1. GeH3Cl [Cmc21], at 6 GPa: TASK calculated electronic band gap 6.0 eV